| Compound | System | Functional | Remark | Result |
|---|---|---|---|---|
| V_O–Cl complex near the a-Al₂O₃/a-InGaZnO₄ interface | 5.1 Å into the amorphous Al2O3 from interface 1 | r2SCAN | one site in one model; a nearby site is lower; a lower state of another sort isn't counted; a lower structure may be missing; not checked against measurements | energy change on passivation, atoms exchanged with Cl₂ molecules, Fermi level at midgap of amorphous InGaZnO₄ (negative if exothermic) -0.90 eV; ΔE_pass for HCl → passivated defect + 1/2 H₂, E_F at midgap of a-InGaZnO₄ (negative = exothermic) 0.07 eV |
| near-interfacial (V_O + Cl) defect in the a-Al₂O₃/bixbyite In₂O₃(001) heterostructure | 0.1 Å into the amorphous Al2O3 from interface 1 | HISS | one site in one model; a nearby site is lower; a lower state of another sort isn't counted; a lower structure may be missing; not checked against measurements | defect passivation energy for atom exchange with Cl₂ molecules at a mid-gap Fermi level in bixbyite-type In₂O₃ (negative when exothermic) 0.24 eV; passivation reaction energy (negative if exothermic) from HCl, releasing 1/2 H2 (Fermi level at mid-gap of bixbyite In2O3) 1.26 eV |
| V_O–Cl complex near the a-HfO₂/a-In₂O₃ interface | 0.6 Å into the amorphous In2O3 from interface 1 | HISS | one site in one model; a lower structure may be missing; not checked against measurements | energy change on passivation, atoms exchanged with Cl₂ molecules, Fermi level at midgap of amorphous In₂O₃ (negative if exothermic) -0.27 eV; ΔE_pass for HCl → passivated defect + 1/2 H₂, E_F at midgap of a-In₂O₃ (negative = exothermic) 0.75 eV |